We ran hybrid DFT (HSE06) on Ga vacancy near the pseudomorphic Al0.25Ga0.75N/GaN(0001) interface (d = 3.5 Å into Al0.25Ga0.75N from interface 2, (000-1) N-face of GaN abutting Al0.25Ga0.75N, NN: 4 N) (remark: one site in one model; the defect moves or rebonds away from this site; includes a wider rearrangement of the stack; a broken-symmetry spin state; this method missed its lab check) and found that its effective electron correlation energy, U_eff, of the defect in charge state +2 is -0.45 eV and its effective electron correlation energy, U_eff, of the defect in charge state +1 is 0.12 eV.